DFT results

Within DFT-r2SCAN, gallium-site calcium in GaAs (charge -1, atom: As with 3 Ga at 2.40 Å and 1 Ca at 2.73 Å, 2.7 Å from the defect) is found to have a Bader charge of As (ground state) of -0.91 e and a change in the Bader charge of As (from the perfect crystal) of -0.24 e.